## Ga1 P15 Pd48 [Cm, no. 8]
r2SCAN results
mean atomic volume: 14.7 Å3/atom